Simulation summary

| compound | case | method | remark | result |
|---|---|---|---|---|
| B diffusion along the coincident-site Mo(110)/TiN(111) heterointerface (Ti-terminated TiN) | 14:13 supercell match, relative rotation 0.8°, with the strain (0.2% and -2.7%) applied to TiN | r2SCAN meta-GGA | this method missed its lab check; an idealized interface | substitutional B energy relative to the most stable B site there 1.48 eV; energy difference between interstitial B and the most stable state of B there 0.00 eV |
| diamond(111), with one H on each top C atom | ordered monolayer of the alkyne C6H10 (C-H* + R-C≡CH → C-CH=CHR*, R = butyl), 5.21 molecules per nm², 2 per cell | rev-vdW-DF2 | not checked against measurements | ΔE_rxn per molecule (vs uncoated surface + gas, negative if favourable) -1.52 eV; area-normalised energy of reaction between the uncoated substrate and the vapour (negative when exothermic) -7.9 eV/nm² |
| amorphous In2O3 | O atom (bonded to 4 In; 3.62 Å from the defect) at interstitial H (charge -1; as a hydroxyl; nearest metals In at 2.6 Å, In at 2.7 Å, In at 2.8 Å, In at 2.8 Å and In at 2.9 Å) | r2SCAN meta-GGA | such values missed their lab check; a learned potential made the glass; metals trap two of the electrons, and in HSE06 such forms are almost never as stable as charge +1; includes a lasting rearrangement of the glass | ¹⁷O quadrupolar coupling constant C_Q -1.83 MHz; asymmetry ηQ of the quadrupole coupling tensor 0.36 |
| a-InGaZnO (In:Ga:Zn = 3:2:1) | O atom (bonded to 1 In and 2 Ga; 2.75 Å from the defect) at an O vacancy holding one H (charge +1; as H on metal; the missing O was bonded to 2 In and 2 Ga; nearest metals Ga at 1.8 Å, Ga at 2.1 Å, In at 2.5 Å, In at 2.6 Å and In at 3.6 Å) | r2SCAN meta-GGA | not checked against measurements; a learned potential made the glass; without the cell's charged background, about 0.2 eV higher per unit of positive charge; with the core hole its sign may differ | initial-state chemical shift of the O 1s binding energy from its mean in the defect-free film 0.27 eV; defect-induced initial-state shift in the O 1s binding energy of the same atom 0.12 eV |
| parallel bilayer of H-WTe2 on PtS2 in AbC BcB stacking | stacking written from the bottom layer up, anion sites capitalized, lattice mismatch fully accommodated by strain | HSE06 on r2SCAN+rVV10 geometries | not checked against measurements | calculated band gap Eg 0.8 eV |
| gas-phase reaction La(Me-amd)3 + H2O → La(OH)(Me-amd)2 + HMe-amd | Me-amd: N,N'-dimethylacetamidinato | transition-state theory on ωB97M(2)//PBE0-D3(BJ) | not checked against measurements; the saddle lies below the separated products; the reactants first form a complex; the barrier from the reactants' complex may be much higher | log10 of the pseudo-first-order rate constant in s⁻¹ at 100 Pa of co-reactant and 400 °C 6.1 |
| bare MgO(100) | band of the symmetric C-H stretch of CH3 bonded to Si (2 modes per cell) at the reacting site after the step SiMe3(NMe2) → SiMe3* + NMe2*, lateral cell size 1.4 nm² | rev-vdW-DF2 | the product may have lower forms | average length of the bonds undergoing the stretching vibration 1.103 angstrom |
| a-InGaZnO (In:Ga:Zn = 1:1:2) | O atom (bonded to 2 In and 2 Zn at 2.01 to 2.21 Å), undefected host, quenched structure no. 8 | LAK on r2SCAN geometries | such values missed their lab check; a learned potential made the glass | ¹⁷O quadrupolar coupling constant C_Q 3.30 MHz |
| single S atom with free-standing graphene containing a 21.8° tilt boundary of 5- and 7-membered rings | - | HSE06-D3(BJ) on r2SCAN+rVV10 geometries | barely checked against measurements; a lower site may be missing | adsorption energy E_ads at the most favourable site (referenced to the free atom, positive means bound) 1.00 eV; ΔE vs a pristine-sheet adatom (deepest site) -0.47 eV |
| short-circuited Mo(110)/HfO2(001)/Mo(110) capacitor with a polar Pca2_1 film | 8 cation planes thick, bcc Mo strained to fit the film, abrupt single-domain model, polarization counted from cubic fluorite, with 1/2 N added for each outermost cation at its top interface, polarized away from the top interface | PBEsol on r2SCAN+rVV10 geometries | not checked against measurements | internal electric field along the film normal (positive along the polarization) 2.4 MV/cm |
| reaction N2H4* → 2 NH2* on Ru(10-15) precovered with 1.2 chd per nm² | 1.69 nm² cell, chd: 1,3-cyclohexadiene | rev-vdW-DF2 | this method missed its lab check on clean surfaces' barriers; the clean surface's cell may differ in width | coverage-induced shift of the transition-state energy from its clean-surface value, both relative to the gas phase 0.34 eV |
| hydrolytic cleavage of the silicon–oxygen bond of the SiO2 model compound SiF3-OSiH3 by H3O⁺ in aqueous acid | 2 additional explicit water molecules, 1 M etchant, associative mechanism | ωB97M-V/SMD//B3LYP-D4 | this method missed its lab check; probably too high, as the hydronium must stay beside the bond | gas-phase electronic energy component of the Gibbs free energy of activation at 25 °C 126.8 kJ mol⁻¹; continuum solvation correction ΔΔG_solv to the free-energy barrier at 25 °C -111.5 kJ mol⁻¹; contribution of the zero-point energy change to the free energy of activation at 25 °C 0.2 kJ mol⁻¹; thermal enthalpy correction to ΔG‡ (excluding ZPE) at 25 °C -3.6 kJ mol⁻¹; entropy correction (-TΔS) to the Gibbs activation energy at 25 °C 56.3 kJ mol⁻¹ |
| ZrCl4 on GaN(0001) with F:top-Ga = 3:4 | 0.95 intact molecules per nm² | ωB97M-V//r2SCAN+rVV10 | not checked against measurements; the slab has an unscreened polarization field; a bond of the surface opens | adsorption energy, defined as E(adsorbate/surface) − E(surface) − E(free adsorbate) -3.16 eV |
| Si4O5N2 on Si(001) | Si atom (bonded to 1 N at 1.74 Å and 3 Si at 2.34 to 2.51 Å; bonded to the added N; 1.1 Å into the Si from the interface) at an O vacancy with added NH (charge 0; 0.2 Å into the amorphous Si4O5N2 from the interface) in a stack | HSE06 ΔSCF | atoms' shifts narrowly missed their lab check; one small model of the interface; the frozen core made Si's shifts 12% too large in test molecules | Si 2p BE shift (zero at the mean line inside defect-free Si) 0.62 eV |
| solution-phase equilibrium [Bi(H3SiO4)(H2O)7]²⁺ ⇌ [Bi(H3SiO4)(OH)(H2O)5]⁺ + H⁺ + H2O (solvent: water) | ligand, in any protonation state: silicate | r2SCAN-D4/SMD//B3LYP-D4 with 12 explicit outer waters | the same calculation in ωB97M-V/SMD missed its lab check; the method's mean absolute error on like measurements is 2.6 log units | acid dissociation constant (pKa) at 25 °C -0.3 |
| reaction Ir(C2H4)2(Cp)* + H* → Ir(C2H4)2* + CpH* on Ir(211) | - | harmonic transition-state theory on RPBE//rev-vdW-DF2 | an adsorbate's ring lies on the surface, and has nearly left its metal; a lower path, on which other bonds change too, may exist; the path's real top is probably higher; only an estimate, as no saddle converged | log10 of the forward rate constant in site⁻¹ s⁻¹ at 200 °C and unit coverages -4.3; log10 of the forward rate constant in site⁻¹ s⁻¹ at 300 °C and unit coverages -1.2; log10 of the forward rate constant in site⁻¹ s⁻¹ at 400 °C and unit coverages 0.9 |